r2SCAN meta-GGA run on antipolar orthorhombic (Pbca) HfO₂ doped with 6.25 cat.% Ba, charge-compensated by oxygen vacancies on 3.12% of the O sites, epitaxially strained to the (111) plane of the polar phase at +2% biaxial strain, in its own lowest-energy orientation, single Hf₃₀Ba₂O₆₂ SQS (remark: not checked against measurements) finished: energy above the polar Pca2_1 film = -9.4 meV per formula unit
HSE06 on r2SCAN geometries run on amorphous In-Ga-O with In:Ga = 3:1, O atom (bonded to 4 In at 2.06 to 2.24 Å), defect-free quenched configuration #7 (remark: such values missed their lab check; a learned potential made the glass) finished: C_Q (e²qQ/h) of ¹⁷O = -2.17 MHz
r2SCAN on r2SCAN+rVV10 geometries run on hydroxylated α-Al₂O₃(0001) termination with 15.3 μ-OH/nm², C atom (in C4H10AlO2; bonded to 3 H and C; one of 2 alike) of the adsorbed product of the step O-AlMe(OiPr)* + H2O2 → O-Al(OMe)(OiPr)* + H2O (earlier: AlMe2(OiPr) monomer binds at O-H and loses Me as CH4), coverage 0.73 × 10¹⁴ cm⁻² (remark: the product may have lower forms) finished: ground-state Bader charge of C = -0.01 e, q_Bader(C) with the core hole (hole charge included) = -1.09 e, adsorbate's uptake of Bader electrons in response to core ionisation (overstates the charge transfer) = 0.07, difference between the highest and lowest initial-state C 1s shifts of like atoms = 0.13 eV
transition-state theory with Eckart tunneling on ωB97M-V//ωB97X-D3(BJ) run on gas-phase MeCp protonolysis Rh(MeCp)(1,3-cyclohexadiene) + PH₃ → Rh(PH₂)(1,3-cyclohexadiene) + MeCpH, MeCpH: 1-methylcyclopentadiene, chd: 1,3-cyclohexadiene (remark: this method missed its lab check on rates) finished: log₁₀ of the rate coefficient in cm³ molecule⁻¹ s⁻¹ at 100 °C in the high-pressure limit = -32.9, log₁₀ of the rate coefficient in cm³ molecule⁻¹ s⁻¹ at 200 °C in the high-pressure limit = -28.8, log₁₀ of the rate coefficient in cm³ molecule⁻¹ s⁻¹ at 300 °C in the high-pressure limit = -26.1, log₁₀ of the rate coefficient in cm³ molecule⁻¹ s⁻¹ at 400 °C in the high-pressure limit = -24.2
r2SCAN meta-GGA run on germanium in place of an ruthenium atom in amorphous Ru₅₀Zr₅₀, mean across local environments, one per site (remark: this method missed its lab check; a learned potential made the glass; sites were chosen for an easy hop of the host's atom) finished: Q − Q_self for the vacancy hop, with Ru as the self-diffusing atom (barrier difference less binding) = 0.13 eV
DD-RSH-CAM run on Aurivillius-phase SrBi2Ta2O9 (Cmc21), Si on Sr's site finished: transition level (0/+2) above E_v = 3.91 eV, transition level (0/+2) below E_c = 0.52 eV
r2SCAN+rVV10 run on Pca2₁ Hf₀.₅Zr₀.₅O₂ with Ca on 6.25% and Ta on 12.5% of the cation sites, unstressed, disorder represented by a single Hf₁₃Zr₁₃Ta₄Ca₂O₆₄ quasirandom cell (remark: not checked against measurements) finished: lattice parameter a = 5.254 Å, lattice constant b = 5.033 Å, c-axis lattice parameter = 5.069 Å
RPBE on r2SCAN geometries run on MoN (Pnma), Be on Mo's site, rich limits set by the pure elements or spontaneous vacancies, ignoring other compounds (remark: not checked against measurements; the perfect host can distort, which makes this less sure) finished: Be impurity formation energy in the Mo-rich limit, referenced to bulk Be = 0.24 eV, Be impurity formation energy in the N-rich limit, referenced to bulk Be = -0.20 eV
PBE0-D3(BJ)/SMD//B3LYP-D4 run on OH⁻-induced Si–Si cleavage of Si(SiH₃)₂(OH)-SiH₃ in water (cluster model for Si), 6 extra explicit H2O, [etchant] = 1 M, associative pathway (remark: this method missed its lab check) finished: activation free energy at 25 °C (largest rise from the reactants or any earlier minimum) = 56.4 kJ/mol, common logarithm of the transition-state theory (TST) rate per bond per second in 1 molar etchant at 25 °C = 2.9
DFT (PBEsol) run on GaP (gallium phosphide), interstitial Pd atom, in the lowest-lying minimum on its diffusion path (remark: not checked against measurements) finished: triply degenerate eigenvalue of the elastic dipole tensor (q = 0, > 0 for dilatation of the crystal) = 5.0 eV
RPBE//r2SCAN+rVV10 run on bare Ge(100), with buckled dimers (p(2×2)), reaction H2O → OH* + H* (dissociative adsorption), 1.28 nm² cell (remark: not checked against measurements) finished: adsorption energy before reaction (negative if bound) = -0.19 eV, ΔE_rxn from the separated reactants to the product = -0.44 eV, product energy referenced to the separated reactants, at the energetically preferred site found = -0.63 eV
r2SCAN meta-GGA run on O vacancy with 2 added H atoms near the monoclinic HfO₂(001)/amorphous SiO₂ interface, 5.9 Å inside the m-HfO₂ layer, measured from interface 1 (remark: one site in one model; its depth differs with its charge; not checked against measurements) finished: passivation reaction energy (negative if exothermic) exchanging atoms with H2 molecules (Fermi level at mid-gap of monoclinic HfO2) = -1.51 eV
r2SCAN-D4//ωB97X-D3(BJ) run on bimolecular gas-phase exchange GeH₄ + Al(CH₃)₂Cl → GeH₃Cl + AlH(CH₃)₂ (remark: not checked against measurements; the saddle lies below the separated products) finished: enthalpy barrier at 298 K with respect to the free reactants on the singlet potential energy surface = 91.9 kJ/mol
r2SCAN meta-GGA run on amorphous In-Ga oxide (In:Ga = 2:1), Ga atom (bonded to 5 O; 3.36 Å from the defect) at an O vacancy (charge 0; the missing O was bonded to 2 In and 2 Ga; nearest metals Ga at 1.6 Å, In at 2.1 Å, Ga at 2.2 Å, In at 2.4 Å and Ga at 3.4 Å) (remark: such values missed their lab check; a learned potential made the glass; the structure isn't a minimum in HSE06) finished: ⁷¹Ga quadrupole coupling constant (C_Q) = 7.5 MHz, η_Q = 0.57
ωB97X-D3(BJ) run on the reactant complex of the gas-phase protolysis ScBr3 + HN(CH3)2 → Sc(N(CH3)2)Br2 + HBr, singlet finished: r_Sc–Br (bond cleaved in the reaction) = 2.45 Å, Mayer bond order (MBO) of the Sc–Br bond cleaved during the reaction = 1.03, r_H–N (bond cleaved in the reaction) = 1.02 Å, Mayer bond order (MBO) of the H–N bond cleaved during the reaction = 0.94, Sc-N internuclear distance for the bond formed in going from reactants to products = 2.22 Å, Mayer bond index of the Sc-N bond that the reaction creates = 0.47
r2SCAN on r2SCAN+rVV10 geometries run on bare (0001)-oriented β-Si₃N₄ surface, Cl atom (bonded to Cl, and to Si of the surface) of intact adsorbed Cl2, coverage 0.67 × 10¹⁴ cm⁻² (remark: the surface is metastable, as it has a lower form; at best metastable, as a reacted form is lower) finished: ground-state Bader charge of Cl = -0.08 e
r2SCAN with a full core hole run on amorphous InGaZnO_x (In/Ga/Zn molar ratio 2/3/1), O atom (of a hydroxyl; neighbours Ga at 1.91 Å (which has 4 O), In at 2.25 Å (5 O), Zn at 2.45 Å (5 O); H at 0.982 Å; 0.98 Å from the defect) at interstitial H (charge +1; as a hydroxyl; nearest metals Ga at 2.5 Å, In at 2.7 Å, In at 2.9 Å, Zn at 3.1 Å and Ga at 3.1 Å), convolved with a 1 eV broadening function, energies calibrated on the observed peak of ZnO (remark: such values missed their lab check; a learned potential made the glass) finished: O K-edge absorption onset at a cross section of 0.25 Mb = 533.58 eV, O K-edge XAS centroid (528–548 eV) = 539.34 eV, energy of the sole O K-edge XANES peak = 538.2 eV
TASK run on Hf on Si's site near the interface of Hf0.5Zr0.5O2/SiO2 on Si(001), 0.8 Å into the amorphous SiO2 from interface 2, the first interface of SiO2 with Hf0.5Zr0.5O2, at a site bonded to 4 O (remark: one site in one model; shallow levels aren't counted) finished: charge state of lowest formation energy over the whole Si band gap = 0.00 e
LAK on r2SCAN geometries run on amorphous In-Ga-O with In:Ga = 1:2, O atom (bonded to 3 In and 1 Ga; 3.71 Å from the defect) at interstitial H (charge -1; as a hydroxyl; nearest metals Ga at 2.3 Å, Ga at 2.5 Å, In at 2.5 Å, Ga at 2.9 Å and In at 3.0 Å) (remark: such values missed their lab check; a learned potential made the glass; metals trap two of the electrons, and in HSE06 such forms are almost never as stable as charge +1; includes a lasting rearrangement of the glass) finished: C_Q (e²qQ/h) of ¹⁷O = -1.58 MHz
HSE06 on r2SCAN+rVV10 geometries run on Pca2₁ ZrO₂ with Ca on 6.25% and W on 6.25% of the cation sites, σ = 0, one Zr₂₈Ca₂W₂O₆₄ SQS supercell, coherent polarization reversal with polar/spacer layer exchange (remark: not checked against measurements) finished: polarization reversal barrier = 23.6 meV per formula unit
LAK with a full core hole on r2SCAN geometries run on low-density amorphous InGaZnO₄ (5.53 g/cm³), O atom (neighbours Ga at 1.87 Å (which has 4 O), In at 2.02 Å (5 O), In at 2.14 Å (5 O)), defect-free quenched model 5 in its rearranged, lower-energy state, convolved with a 1 eV broadening function, energy axis calibrated on the observed ZnO peak (remark: not checked against measurements; a learned potential made the glass) finished: O K-edge absorption cross section at the 1st of 4 peaks = 0.83 Mb, absolute height of the 2nd of 4 peaks in the oxygen K-edge absorption spectrum = 0.89 Mb, O K-edge absorption cross section at the 3rd of 4 peaks = 0.81 Mb, O K-edge XAS peak cross-section (peak 4 of 4) = 0.40 Mb
HSE06 hybrid DFT run on near-interface V_O–N defect in the a-SiO₂/β-Ga₂O₃(2̄01) stack, interface 1, 1.0 Å deep in β-Ga₂O₃ (remark: one site in one model) finished: total spin magnetization in charge state 0 = 1 Bohr magnetons, distance from the N atom to its nearest bonded neighbor, Si, in the 0 charge state = 1.771 Å, intrinsic atomic orbital (IAO) partial charge of N in charge state 0 = -0.67 e, largest Hirshfeld atomic magnetic moment, on N, in charge state 0 = 0.73 Bohr magnetons
HSE06 hybrid DFT run on C (carbon) (#227), B–Mg defect pair (B_C–Mg_C), charge 0, spin 1/2, about Cs symmetry, nucleus: C with 4 C at 1.50 to 1.56 Å, 1.5 Å from the atom with the most spin, mean of 2 alike finished: isotropic HFCC for ¹³C = -15.0 MHz, ¹³C anisotropic hyperfine parameter b (A∥ = a + 2b) = 2.34 MHz, spin-up minus spin-down electron count in the atom's Voronoi cell = 0.006 electrons, s-projected spin magnetization within the atom's PAW sphere = -0.002 electrons, net p-electron spin within the atom's projector augmented-wave sphere = -0.002 electrons
DFT-LDA run on wurtzite AlN with Be on 4.17% of the cation sites and Sn on 4.17% of the cation sites, stress-free, one quasi-random Al44Be2Sn2N48 cell, uniform polarization reversal through the layered hexagonal structure (remark: not checked against measurements) finished: polarization reversal barrier = 214.6 meV per formula unit, energy of the switched state relative to the initial state, with the dopant sites unchanged = 1.6 meV per formula unit, spontaneous polarisation along c, taken as half the switched charge = 135.9 μC cm⁻²
r2SCAN meta-GGA run on amorphous In-Ga-O with In:Ga = 1:5, O atom (bonded to 1 In and 3 Ga; 2.98 Å from the defect) at an O vacancy with two H 4.0 and 5.8 Å away (charge +2; as one H on metal and a hydroxyl; the missing O was bonded to 3 Ga; the metals nearest to the vacant site are Ga at 2.1 Å, Ga at 2.2 Å, Ga at 2.6 Å, Ga at 2.8 Å and Ga at 3.0 Å) (remark: not checked against measurements; a learned potential made the glass; includes a lasting rearrangement of the glass; without the cell's charged background, about 0.2 eV higher per unit of positive charge; with the core hole its sign may differ) finished: O 1s XPS binding energy shift (initial-state approximation) referenced to the mean of all O sites in the defect-free film = 0.40 eV, change in the atom's initial-state O 1s binding energy on introducing the defect = -0.01 eV
r2SCAN ΔSCF on HSE06 geometries run on amorphous In₃GaZn₂O₈ with an amorphous Al₂O₃ overlayer, O atom (bonded to 3 Al at 1.83 to 2.13 Å and 1 In at 2.36 Å; 2.3 Å from the defect's centre; 2.0 Å into the amorphous Al2O3 from the interface) at an O vacancy (charge 0; 1.2 Å into the amorphous Al2O3 from the interface) in a stack (remark: atoms' shifts narrowly missed their lab check; one small model of the interface) finished: change in the same atom's O 1s binding energy on introducing the defect = 0.52 eV
transition-state theory on r2SCAN+rVV10 run on boron-doped amorphous silica (4 B per 15 Si, Si₃₀B₈O₇₂ supercell), one CO2 molecule, at one cell's bottleneck, in a ring of 6 Si, 1 B and 7 O atoms, centred 1.88 Å from the nearest atom of the undisturbed glass, closest contact C to O 2.43 Å (remark: not checked against measurements; the glass is a bond-switching model; uncertain by an order of magnitude or more; a real film may be far more permeable) finished: log₁₀[P/(mol m⁻¹ s⁻¹ Pa⁻¹)] (that cell, dilute gas, 200 °C) = -27.2, log₁₀[P/(mol m⁻¹ s⁻¹ Pa⁻¹)] (that cell, dilute gas, 400 °C) = -23.9, log₁₀[P/(mol m⁻¹ s⁻¹ Pa⁻¹)] (that cell, dilute gas, 900 °C) = -20.4
HSE06 ΔSCF on r2SCAN+rVV10 geometries run on monoclinic ZrO₂(1̄11) hydroxylated to 4.5 bridged OH groups/nm², Zr atom (in C2H6NZr; bonded to N, and to 4 O of the surface) of the adsorbed product of the step O-H* + (O)2Zr(NMe2)2* → (O)3Zr(NMe2)* + HNMe2 (earlier: Zr(NMe2)4 binds at O-H and loses NMe2 as HNMe2, then the grafted group loses NMe2 as HNMe2 to another O-H), coverage 0.75 × 10¹⁴ cm⁻² (remark: its lab check passed, but had no case like this; the product may have lower forms; less sure for a transition metal in a compound) finished: Zr 3d5/2 CLS relative to the substrate component = -1.16 eV
r2SCAN meta-GGA run on amorphous Ga-Zn oxide (Ga:Zn = 1:5), O atom (bonded to 2 Ga and 1 Zn; to 2 Ga and 2 Zn without the defect; 2.58 Å from the defect) at an O vacancy (charge +2; the missing O was bonded to 1 Ga and 2 Zn; nearest metals Zn at 1.8 Å, Zn at 1.8 Å, Ga at 2.9 Å, Zn at 3.1 Å and Zn at 3.5 Å) (remark: not checked against measurements; a learned potential made the glass; without the cell's charged background, about 0.2 eV higher per unit of positive charge; with the core hole its sign may differ) finished: O 1s XPS binding energy shift (initial-state approximation) referenced to the mean of all O sites in the defect-free film = 0.35 eV, change in the atom's initial-state O 1s binding energy on introducing the defect = 0.31 eV
r2SCAN meta-GGA run on baddeleyite-type hafnium oxide, La–vacancy defect pair (La_Hf–Vac_O), charge -1, on the O site with 3 Hf at 2.04 to 2.14 Å, atom: O with 2 Hf at 1.98 to 2.08 Å and 1 La at 2.24 Å, 2.2 Å from the defect (remark: the vacancy's electrons may be shared out unevenly) finished: ground-state Bader charge of O = -1.29 e, Bader charge difference Δq of O (defective minus pristine crystal) = 0.00 e
rev-vdW-DF2 run on Si₀.₅Ge₀.₅(100) with OH bonded to each dimer's Si and H bonded to its Ge, alternating from side to side along the dimer row, band of the Ge-H stretch of GeH bonded to Ge and two Si (one mode per cell) at the reacting site before the step O-H* + Hf(NMe2)4 → O-Hf(NMe2)3* + HNMe2, 1.2 nm² per periodic cell (remark: one random arrangement of the alloy) finished: harmonic vibrational wavenumber ν̃ = 1948 cm^-1
r2SCAN meta-GGA run on β-gallium oxide (#12), Fe–Hf defect pair (Fe_Ga–Hf_Ga), most stable geometry for each charge state (remark: not checked against measurements) finished: relaxation volume ΔV_rel of the 0 charge state = 11.9 Å^3